First-principles data

| Formula | Space group | Theory | Result |
|---|---|---|---|
| monoclinic BiMoO₄F | P2₁/c, #14 | r2SCAN | avg. Bader vol. (Bi) 16.4 Å³; avg. Bader vol. (Mo) 10.6 Å³; avg. Bader vol. (O) 15.9 Å³; avg. Bader vol. (F) 14.8 Å³ |
| monoclinic Y₄RuRh | C2/c, #15 | r2SCAN | avg. Bader vol. (Y) 20.2 Å³; avg. Bader vol. (Ru) 31.5 Å³; avg. Bader vol. (Rh) 38.9 Å³ |
| hexagonal ZrSb | P6₃/mmc, #194 | r2SCAN+rVV10 | avg. Bader vol. (Zr) 16.4 Å³; avg. Bader vol. (Sb) 34.2 Å³ |
| BaSrSn3 | Cmcm | r2SCAN | avg. Bader vol. (Ba) 31.1 Å³; avg. Bader vol. (Sr) 22.6 Å³; avg. Bader vol. (Sn) 42.3 Å³ |
| chalcopyrite MgSiAs₂ | I-42d, #122 | r2SCAN | avg. Bader vol. (Mg) 7.2 Å³; avg. Bader vol. (Si) 13.4 Å³; avg. Bader vol. (As) 36.5 Å³ |
| orthorhombic ScTi₂In | Cmcm, #63 | r2SCAN | avg. Bader vol. (Sc) 12.8 Å³; avg. Bader vol. (Ti) 18.0 Å³; avg. Bader vol. (In) 32.1 Å³ |
| orthorhombic LaTe₃ | Cmcm, #63 | r2SCAN+rVV10 | avg. Bader vol. (La) 22.2 Å³; avg. Bader vol. (Te) 35.7 Å³ |
| Ru2CrGa | Fm-3m | r2SCAN | avg. Bader vol. (Ru) 16.2 Å³; avg. Bader vol. (Cr) 9.5 Å³; avg. Bader vol. (Ga) 11.0 Å³ |
| tetragonal B₂CS | I-42d, #122 | r2SCAN | avg. Bader vol. (B) 3.0 Å³; avg. Bader vol. (C) 12.8 Å³; avg. Bader vol. (S) 16.6 Å³ |
| tetragonal Mg₂Rh₅AuB₂ | P4/mbm, #127 | r2SCAN | avg. Bader vol. (Mg) 5.6 Å³; avg. Bader vol. (Rh) 18.2 Å³; avg. Bader vol. (Au) 17.8 Å³; avg. Bader vol. (B) 7.1 Å³ |
| orthorhombic MgPtZn₃ | Cmcm, #63 | r2SCAN | avg. Bader vol. (Mg) 7.3 Å³; avg. Bader vol. (Pt) 24.9 Å³; avg. Bader vol. (Zn) 16.2 Å³ |
| rhombohedral RbTaCl₆ | R-3m, #166 | r2SCAN+rVV10 | avg. Bader vol. (Rb) 27.7 Å³; avg. Bader vol. (Ta) 10.7 Å³; avg. Bader vol. (Cl) 30.7 Å³ |
| monoclinic AuGaTe₄ | C2/m, #12 | r2SCAN+rVV10 | avg. Bader vol. (Au) 23.0 Å³; avg. Bader vol. (Ga) 15.6 Å³; avg. Bader vol. (Te) 30.4 Å³ |
| Y2Pd6Sn | P-3m1 | r2SCAN | avg. Bader vol. (Y) 15.3 Å³; avg. Bader vol. (Pd) 20.0 Å³; avg. Bader vol. (Sn) 18.2 Å³ |
| tetragonal CaMg₂MnS₄ | I4/mmm, #139 | r2SCAN | avg. Bader vol. (Ca) 12.0 Å³; avg. Bader vol. (Mg) 6.0 Å³; avg. Bader vol. (Mn) 11.8 Å³; avg. Bader vol. (S) 29.1 Å³ |
| orthorhombic Hf₆MoFe₅ | Cmmm, #65 | r2SCAN | avg. Bader vol. (Hf) 14.2 Å³; avg. Bader vol. (Mo) 20.5 Å³; avg. Bader vol. (Fe) 17.3 Å³ |
| tetragonal Ca₃Mg₂Al | P4/mmm, #123 | r2SCAN | avg. Bader vol. (Ca) 17.2 Å³; avg. Bader vol. (Mg) 40.7 Å³; avg. Bader vol. (Al) 42.4 Å³ |
| tetragonal Hf₄FeBi₂ | I4/mcm, #140 | r2SCAN | avg. Bader vol. (Hf) 17.2 Å³; avg. Bader vol. (Fe) 18.0 Å³; avg. Bader vol. (Bi) 35.7 Å³ |
| K2PmTbSe4 | P2/m | r2SCAN+rVV10 | avg. Bader vol. (K) 21.3 Å³; avg. Bader vol. (Pm) 19.2 Å³; avg. Bader vol. (Tb) 17.2 Å³; avg. Bader vol. (Se) 38.9 Å³ |
| K2SnS3 | P-1 | r2SCAN+rVV10 | avg. Bader vol. (K) 22.0 Å³; avg. Bader vol. (Sn) 18.8 Å³; avg. Bader vol. (S) 37.5 Å³ |
| La4Sn2As | I-42d | r2SCAN | avg. Bader vol. (La) 25.9 Å³; avg. Bader vol. (Sn) 42.6 Å³; avg. Bader vol. (As) 36.2 Å³ |
| Ni2UO2(PO4)2 | C2/m | r2SCAN+U | avg. Bader vol. (Ni) 9.3 Å³; avg. Bader vol. (U) 14.5 Å³; avg. Bader vol. (P) 2.8 Å³; avg. Bader vol. (O) 14.8 Å³ |
| orthorhombic Pt₅ZnAl₂ | Cmmm, #65 | r2SCAN | avg. Bader vol. (Pt) 19.1 Å³; avg. Bader vol. (Zn) 9.9 Å³; avg. Bader vol. (Al) 5.2 Å³ |
| tetragonal Nb₅ZnSb₂ | I4/mcm, #140 | r2SCAN | avg. Bader vol. (Nb) 16.6 Å³; avg. Bader vol. (Zn) 15.6 Å³; avg. Bader vol. (Sb) 23.5 Å³ |